DFT-PBEsol predicts that CsCl-type TiIr (4 GPa) (remark: doubtful: two programs disagree under PBEsol) has a refractive index at 589 nm of 3.424 and an extinction coefficient at 193 nm of 2.380. r2SCAN+SOC gives chromium nitride in I4/mmm, tetragonal (-2% (110) biaxial strain) a net moment of 0.00 μB per atom. PET-OMAD-S (machine-learned potential) gives Pt2Al in Pmma, orthorhombic (-1.5% (001) biaxial strain) a volume of 14.2 Å³ per atom. DFT-HSE06 predicts that Si7C in Pm, monoclinic (2.5 GPa) has a computed band gap of 0.00 eV. PET-OMAD-S (machine-learned potential) predicts that Cd3Zn2Te5 in I-4m2 has a volume of 31.7 Å³ per atom. OFR2 gives Pb2Sn2S3Te in Cm a volume of 26.8 Å³ per atom. DFT-r2SCAN predicts that Cd3Pb4S3Se4 in R3m, rhombohedral has an energy of formation of -0.66 eV per atom. DFT-HSE06 predicts that Sr2Cu2SnSe5 in C2/m, monoclinic has a computed band gap of 0.00 eV. DFT-r2SCAN predicts that mu-Nb7Co6 (4 GPa) has a change in volume of -1.706 %. DFT-HSE06 predicts that Ag2HgSiS4 in Pmn2_1, orthorhombic (under biaxial strain of -4.5% in the (001) plane, other dimensions fixed) has an onset of strong absorption (10 per μm) of 3.442 eV, a reflectance at 589 nm of 19.69 %, a refractive index at 589 nm of 2.596, an extinction coefficient at 589 nm of 0.015, a refractive index at 193 nm of 2.532 and an extinction coefficient at 193 nm of 1.378. DFT-r2SCAN gives ScWO4 in I4_1/a, tetragonal (at the lattice parameters of LuWO4) a mean distance to the nearest neighbour of 1.932 Å and a mean distance from the Sc site to its 8 nearest neighbours of 2.314 Å. MACE-MPA-0 (machine-learned potential) gives Sc4GeTe3 in Cmmm, orthorhombic (Immm-ordered, unlike-pair fraction 42%) a transverse speed of sound in a polycrystal of 2.691 km/s and an elastic Debye temperature of 304.9 K. DFT-PBEsol gives CuInOTe in P4/nmm, tetragonal a density of states within about 0.2 eV of the Fermi level of 0.341 states/eV per atom, an elastic constant C11 of 109.6 GPa, an elastic constant C12 of 68.46 GPa, an elastic constant C13 of 35.49 GPa, an elastic constant C33 of 79.09 GPa and an elastic constant C44 of -6.97 GPa. DFT-r2SCAN gives PtCoO2 in R-3m, rhombohedral (under uniaxial strain of +1.5% in the [0001] direction) a mean transverse strain of -0.408 %. DFT-r2SCAN predicts that Sc3Ga2Al3P8 in Cmm2, orthorhombic (+1.6% (001) biaxial strain) has a lattice constant a of 8.040 Å, a lattice constant b of 8.044 Å, a lattice constant c of 11.27 Å, a density of 2.748 g/cm³, a mean distance to the nearest neighbour of 2.422 Å and a shortest distance from Al to its first shell of neighbours of 2.389 Å. MACE-MPA-0 (machine-learned potential) predicts that Cd2Zn2Hg2S3Se3 in P1, triclinic (P1-ordered, unlike-pair fraction 75%) has a volume of 26.1 Å³ per atom. DFT-PBEsol gives Hf2RhPd3 in P4mm, tetragonal an energy of formation of -0.74 eV per atom. DFT-r2SCAN gives Mn2Ni3Au3 in Pmmm, orthorhombic a transverse speed of sound in a polycrystal of 2.243 km/s and an elastic Debye temperature of 310.6 K. DFT-r2SCAN predicts that CrWP8 in C2, monoclinic has an energy of formation of -0.28 eV per atom. DFT-PBEsol predicts that Pt3Rh2Al in Cmmm, orthorhombic has an elastic Debye temperature of 348.8 K. PET-MAD-S 1.6 (machine-learned potential) predicts that Mg2CdZnTe4 in Cm, monoclinic has a shear modulus (Hill average) of 15.23 GPa, a Young's modulus (Hill average) of 40.35 GPa, a Poisson's ratio (Hill average) of 0.325, a longitudinal speed of sound in a polycrystal of 3.541 km/s, a transverse speed of sound in a polycrystal of 1.803 km/s and an elastic Debye temperature of 188.2 K. DFT-r2SCAN predicts that V2Se3 in R-3c, rhombohedral (remark: not the ground state; doubtful) has a density of states within about 0.2 eV of the Fermi level of 0.834 states/eV per atom. DFT-r2SCAN gives VIrGe in P-42m, tetragonal an energy of formation of -0.39 eV per atom. DFT-PBEsol gives In2B2NAs3 in Amm2, orthorhombic a volume of 17.5 Å³ per atom.